Simulation summary

r²SCAN predicts that hexagonal HfVCN (P-6m2) has a formation energy per atom of -1.0 eV per atom.
Hartree-Fock predicts that AgMnInS3 (P1) has a largest on-site spin moment of 4.774 Bohr magnetons.
r²SCAN gives monoclinic ordered BeZnSe1.5S0.5 (Cm) a mean electronic dielectric constant ε_∞ of 5.798 and a zero-frequency electronic refractive index (directional average) of 2.408.
r²SCAN predicts that monoclinic ordered CdSiP0.5SbAs0.5 (C2) has an atomic volume of 26 Å³ per atom.
HISS predicts that tetragonal nitinol (P4/nmm) has a lowest optical phonon frequency at Γ (imaginary shown as negative) of 150.9 cm-1.
r²SCAN gives RbBeSb (P-6m2) (remark: doubtful: two programs disagree under PBEsol) a lattice thermal conductivity (κ_xx + κ_yy + κ_zz)/3 at room temperature of 7.488 W/m-K, a κ_ph(300 K) perpendicular to the c axis of 10.01 W/m-K and a κ_l,avg (300 K, no isotope scattering) of 7.601 W/m-K.
r²SCAN gives YCuAl5 (P4/mmm) a mean density of states in a window of roughly ±0.2 eV centred on E_F of 0.302 states/eV per atom.
PBEsol on HSE06 bands with spin–orbit coupling gives SiSn (Imm2) an average μ_e perpendicular to the stress direction at room temperature of 2751 cm²/(V s), a directionally averaged hole mobility at room temperature of 3066 cm²/(V s), a hole mobility along the stress direction at room temperature of 5969 cm²/(V s) and a 300 K mobility of holes averaged over directions perpendicular to the stress of 1614 cm²/(V s).